Calculated properties

rhombohedral C4NNb5 (space group R-3m, rhombohedral), Vac_C^0 defect (site 2 of 2), simulation box of 40 atoms / DFT (PBEsol) / density of states within about 0.4 eV of the Fermi level 0.386 states/eV per atom
orthorhombic Al6As5Sb (space group C222, orthorhombic), Al_i^0 defect, 24-atom supercell, referenced to the pure elements / SCAN+rVV10 / defect formation energy 3.3 eV
tetragonal AlCu2Pt (space group I-4m2, tetragonal), Cu_Pt^0 defect, 32-atom supercell, referenced to the pure elements / mBEEF (remark: doubtful: it includes the strain energy of another functional's geometry) / defect formation energy 1.5 eV
NaBaTa2O6 (space group C2/m), C substituting for O (site 2 of 2), 1 in 18 / r2SCAN meta-GGA / density of states within about 0.4 eV of the Fermi level 0.124 states/eV per atom
Pd6NiIn5 (space group Immm) / PET-OMat-S (machine-learned potential) / volume 17 Å³ per atom
triclinic F5Li3OV (space group P1, triclinic), Fe_V defect, 1 in every 4 substituted / r2SCAN meta-GGA / substitution energy 4.5 eV
monoclinic AsGa6N3P2 (space group Pm, monoclinic) / rev-vdW-DF2 / density of states within about 0.4 eV of the Fermi level 0.038 states/eV per atom
rhombohedral Ag3BiCa4 (space group R-3m, rhombohedral) / PET-OMat-S (machine-learned potential) / volume 27 Å³ per atom
tetragonal Cu2Sc2Sn (space group P4/mbm, tetragonal), (100) face, d_slab = 7.1 Å / r²SCAN+SOC / surface energy 1.5 J/m²
hexagonal FeGeMn (space group P-62m, hexagonal), Vac_Ge^0 defect (next to 6 Fe and 3 Mn), simulation box of 27 atoms / r2SCAN meta-GGA / density of states within about 0.4 eV of the Fermi level 0.556 states/eV per atom / spin polarisation near the Fermi level -52.32 % / net spin moment of the cell 49.51 μB / largest spin moment on one atom 3.350 μB
A15 Mo3Sn, Ir_Sn defect, 1 in every 8 substituted / LDA (VWN) / density of states within about 0.4 eV of the Fermi level 0.636 states/eV per atom
trigonal Al2Cs2O7Sb2 (space group P-3m1, trigonal), Ba_Cs defect, 1 in every 6 substituted / DFT (PBEsol) / substitution energy -0.4 eV
tetragonal CrMg6MnO8 (space group P4/mmm, tetragonal), Vac_Mg^0 defect (site 1 of 3), simulation box of 32 atoms / r2SCAN meta-GGA / mean outward shift of the defect site's first shell of neighbours 0.128 Å / largest shift of a host atom 0.163 Å
monoclinic S3Zr2 (space group C2/m, monoclinic), Vac_Zr^0 defect (site 3 of 3), simulation box of 30 atoms / GFN1-xTB (tight binding) / density of states within about 0.4 eV of the Fermi level 2.130 states/eV per atom
Ti2AgAl3 (space group Amm2), neutral Ag vacancy, 36-atom cell / PBEsol+DMFT / largest lasting moment of a d shell in the paramagnet 0.428 μB / largest instantaneous moment of a d shell 1.721 μB
Ca2Mg2CuP3 (space group P63/mmc), neutral P vacancy (7-fold site), 48-atom cell / HSE06 hybrid DFT / calculated widest gap near the Fermi level 0.826 eV / calculated gap between filled and empty levels 0.126 eV / net spin moment of the cell 1 μB / largest spin moment on one atom 0.033 μB